According to DFT (PBEsol), ScPt2Al (P63/mmc) has an elastic stiffness c33 of 242.8 GPa, an elastic stiffness c44 of 52.33 GPa, a Poisson's ratio ν_H in the Hill approximation of 0.362, a polycrystalline longitudinal sound velocity of 4.500 km s⁻¹, a v_t (polycrystal) of 2.094 km s⁻¹ and a Debye temperature from elastic wave velocities of 274.6 K. At the TM level, Au1 Pt1 Y2 (P4/mmm, tetragonal) shows a V/N of 21.7 Å³ per atom. At the TM level, potassium sulfate (I4/mmm, tetragonal) shows a formation enthalpy of -1.11 eV/atom. As measured, K2SO4 (arcanite, Pnma) has a formation enthalpy of -1437.8 kJ/mol (298 K). According to DFT (PBEsol), Mg1 S2 Zn1 (I4̄2d, tetragonal) has an energy relative to the R3m phase of -8.69 meV atom⁻¹. At the LDA+SOC level, In1 Ru1 Sc2 (P4/mmm, tetragonal) (at a pressure of 6 GPa) shows a density of states within about 0.2 eV of the Fermi energy of 0.374 states/eV per atom and a Fermi-surface average of v_F of 5.269 10⁵ m/s. According to mBEEF, RbMgAgTe2 (I-4m2) has a V/N of 32.7 Å³ per atom. According to DFT (r2SCAN), titanium digermanide (I4/mmm, tetragonal) has a density ρ of 6.657 g/cm^3, a mean nearest-neighbour (NN) spacing of 2.751 Å, a lattice constant a of 3.356 Å, a c-axis length of 8.555 Å and an average distance from the Ti site to its 10 nearest neighbors of 2.778 Å. In experiments on TiGe2 (TiSi2 type, Fddd), the density is 6.69 g/cm³ (X-ray). At the HSE06+D3 level, In2 Se1 Te1 (P6̄m2, hexagonal) shows a min. optical phonon freq. at Γ (imag. as negative) of 16.32 cm^-1.